Calculated properties

Crystal	Space group	System	Functional	Remark	Electron affinity [eV]
Cs2PbSbH	P21/m	(010) surface, 9.3 Å film	HISS	-	2.45
Gd3CuO6	P-1, #2	(110) face, thickness t = 5.9 Å	PBEsol	doubtful: the cells may differ in a second way, such as a distortion that only some of them made, so their differences needn't come from the stated change	4.70
KFeMo2O8	P-3m1, #164	(10-10) face, thickness t = 9.8 Å	LDA+U	-	4.85
VO2	P-1	(100) surface, 4.6 Å film	HSEsol	doubtful: this k-mesh is coarse for a metal	3.86
Rb2O	-	(10-10) film, about 14 Å thick, with Cs for the outermost Rb	LDA	-	1.86
Hg3ZnSe2Te2	R3m, #160	(11-20) face, thickness t = 6.6 Å	AM05	-	3.96
AgInSTe	Cc, #9	(010) face, thickness t = 13.0 Å	LDA	-	4.67
LiInS2	Pna21	(100) surface, 6.9 Å film	r2SCAN	-	3.96
La2NiRuO6	P21/c, #14	(010) face, thickness t = 5.6 Å	r2SCAN	-	3.94
MgMn2F6	R-3, #148	(0001) face, thickness t = 5.1 Å	r2SCAN	-	2.71
NaScGe2O6 pyroxene	-	(001) face, thickness t = 8.0 Å	PBEsol	-	4.16
SnGe2	I-4m2, #119	(100) face, H-terminated 6.3 Å slab	PBEsol	-	3.78
Ga2AlPAs2	Imm2, #44	(010) face, thickness t = 5.9 Å	PBEsol	-	5.05
InGa3PAs3	R3m, #160	(11-20) face, thickness t = 4.0 Å	r2SCAN	-	3.57
GeO	Pmn21, #31	2D slab, layer number N = 1	rVV10	-	2.95
orthorhombic TlO4Cl	-	(001) face, thickness t = 11.2 Å	LDA	-	3.05
Mg2STe	R3m	(11-20) surface, 6.4 Å film	PBEsol	-	3.26
In5NP2As2	Cm	(010) surface, 6.1 Å film	r2SCAN	-	4.21
CaCdPH	P63mc	(11-20) surface, 10.5 Å film	HISS	-	2.54
RbSr2TaO5	Immm	(010) surface, 6.2 Å film	r2SCAN+D3(BJ)-ATM	-	2.15
ordered Sn0.5Ge0.5Se2	P-42c, #112	(101) face, thickness t = 10.1 Å	HSE06	-	4.29
GdCuO2	-	(11-20)-oriented film, ~7 Å thick, indexed on the ordered crystal's axes, outermost Gd replaced by Co	PBEsol	-	4.87
SnPtO4	I41md, #109	(110) face, thickness t = 9.3 Å	HISS+SOC	-	5.87
Ca2AuO2Br	R-3m, #166	(11-20) face, thickness t = 3.8 Å	r2SCAN+D4	-	1.54